Simulation summary

When tetragonal Ag2HgSiS4 (I-42m) is calculated with r²SCAN, the bulk elastic modulus is 63 GPa.

We ran r²SCAN on hexagonal LaPd3Pt2 (P6/mmm) and found that its bulk elastic modulus is 158 GPa.

When monoclinic Ga16RhSn7O32 (Cm) is calculated with r²SCAN, the bulk elastic modulus is 68 GPa.

When tetragonal SrIrGe3 (I4mm) is calculated with r²SCAN, the bulk elastic modulus is 95 GPa.